First-principles data

Compound; Symmetry; Theory; Remark; Result
TiCo8; I4/mmm; PBEsol; -; formation energy -0.1 eV/atom
tetragonal CaTiO3; -; r2SCAN+D3(BJ); doubtful; mean electron effective mass 0.83 m_e